Simulation summary

1. intermetallic La2RhPt (P21/m): r2SCAN meta-GGA ε′(633 nm) 6.3, absorptive part ε2 of the complex permittivity for 633 nm light 24
2. SrGa2Ge (strontium gallium germanide) (Pnma): r2SCAN meta-GGA occupation n_4s per Ga atom 1.2, occupied Ga 4s band centre relative to EF -6.60 eV, occupation n_4p per Ga atom 2.4, occupied Ga 4p band centre relative to EF -3.30 eV, occupation n_4s per Ge atom 1.4, occupied Ge 4s band centre relative to EF -8.58 eV